Task: estimate the r²SCAN+SOC result for the (110) facet of tetragonal WFe₂Al (space group #123) (4.0 Å film).
Answer: work function 4.6 eV

Q: What does MEAM (force field) give for tetragonal Pt₄Cu₃ (space group #139)?
A: The elastic stiffness c44 is 77.97 GPa, the Poisson's ratio (Hill) is 0.365, the polycrystalline longitudinal elastic wave velocity v_l is 4.030 km s⁻¹, the transverse sound velocity v_t of the polycrystalline aggregate is 1.856 km s⁻¹ and the θ_D from elastic constants is 259.9 K.

Q: What does PBEsol+DMFT give for hexagonal Mn₂ZnC (space group #194)?
A: The largest long-lived d-shell local moment in the paramagnetic state is 1.406 μ_B and the maximum instantaneous local moment of a d shell is 2.335 μ_B.

Task: estimate the DFT-HSE06 result for the (001) surface of Mg3WO6 (space group P21/c) (11.3 Å film).
Answer: avg. NN distance r_NN 1.927 angstrom, slab thickness between the outermost nuclei 11.17 angstrom and shortest interatomic distance 1.818 angstrom

Task: estimate the DFT-PBEsol result for MnFeAl2 (space group Cmcm).
Answer: cell parameter a 5.902 angstrom, unit-cell edge length b 5.589 angstrom and cell length c 5.828 angstrom

Q: What does DFT (LDA) give for the (112̄0) facet of rhombohedral InGaF₆ (space group #148) (12.9 Å film)?
A: The E_vac − E_CBM is 6.9 eV.

Q: What does SevenNet-0 (machine-learned potential) give for the (100) facet of tetragonal RbAgI₂ (space group #119) (4.5 Å film)?
A: The γ_surf is 0.1 J m-2.

Q: What does DFT-PBEsol give for the (11-20) surface of CaHgBr2 (space group R-3m) (14.5 Å film)?
A: The γ_surf is 0.2 J m-2.

Task: estimate the DFT-HSE06 result for Sb_Si in wurtzite-kesterite Cu₂ZnSiS₄ (1 in 4) (remark: doubtful: it includes the strain energy of another functional's geometry).
Answer: energy of substitution 2.9 eV

Task: estimate the r²SCAN+rVV10 result for the (010) facet of monoclinic Cu₂ZnSiO₄ (space group #12) (7.0 Å film).
Answer: γ_surf 1.1 J m-2

Q: What does HISS give for orthorhombic VPt₅Ni₆ (space group #71)?
A: The density of states N(E) averaged over approximately E_F ± 0.4 eV is 0.659 states/eV per atom.

Task: estimate the r²SCAN+rVV10 result for the (100) facet of orthorhombic CuZn₂Al (space group #59) (4.3 Å film) (remark: doubtful).
Answer: work function 4.6 eV

Q: What does vdW-DF3-opt1 give for a neutral Rh-on-Pd antisite in RhPd2Cu5 (space group I4/mmm) (32-atom cell, from the pure elements) (remark: doubtful: it includes the strain energy of another functional's geometry)?
A: The formation energy E_f is 0.6 eV.

Task: estimate the DFT-PBEsol result for the (100) facet of triclinic W₂RuSe₄ (space group #2) (13.1 Å film).
Answer: ionization potential (IP) 4.8 eV

Task: estimate the DFT-r2SCAN result for Hᵢ⁰ in trigonal TiHfTaSe₆ (space group #156) (36-atom cell).
Answer: density of states N(E) averaged over approximately E_F ± 0.4 eV 0.383 states/eV per atom

Q: What does rev-vdW-DF2 give for the (10-10) surface of Zr3Rh2PdAl3 (space group P-62m) (6.2 Å film)?
A: The work function is 3.9 eV.